DFT results

r²SCAN run on orthorhombic B3Be4CsO9 [Pnma, orthorhombic] finished: ΔHf = -2.78 eV/atom
r²SCAN run on Li15Sn4 [I-43d] finished: ΔHf = -0.40 eV/atom
r²SCAN run on B2 MgAu [Pm-3m] finished: ΔHf = -0.61 eV/atom
GGA-PBEsol run on orthorhombic CuGeZr [Pnma, orthorhombic] finished: ΔHf = -0.66 eV/atom
r²SCAN run on monoclinic Fe7Ge3 [C2/m, monoclinic] finished: ΔHf = -0.01 eV/atom
r²SCAN run on tetragonal Ba3Er2I2O5 [I4/mmm, tetragonal] finished: ΔHf = -3.14 eV/atom
r2SCAN+U run on Sr16Cr7RhSb8O48 [I4/m] finished: ΔHf = -2.57 eV/atom
r2SCAN+rVV10 run on triclinic Cl4GaSb2Te2 [P-1, triclinic] finished: ΔHf = -0.84 eV/atom
r²SCAN run on triclinic C16GaTa8Zr7 [P-1, triclinic] finished: ΔHf = -0.74 eV/atom
r²SCAN run on monoclinic C4Ga8MgV11 [C2, monoclinic], NM calculation finished: ΔHf = -0.39 eV/atom
HSE run on zinc-blende AlAs [F-43m, cubic] finished: ΔHf = -0.61 eV/atom [expt.: formation enthalpy -27.8 kcal/mol (298 K)]
optB86b-vdW run on trigonal Bi4GeTe7 [P-3m1, trigonal] finished: ΔHf = -0.20 eV/atom [expt.: formation enthalpy -191 kJ/mol]
r²SCAN run on orthorhombic AuGeTe [Pca21, orthorhombic] finished: ΔHf = -0.03 eV/atom
r²SCAN run on W31Sn [Fm-3m] finished: ΔHf = 0.05 eV/atom
r2SCAN+U run on tetragonal O7Sr3TiV [I4mm, tetragonal] finished: ΔHf = -3.20 eV/atom
r²SCAN run on trigonal BaO4Sn3 [P-3m1, trigonal] finished: ΔHf = -1.67 eV/atom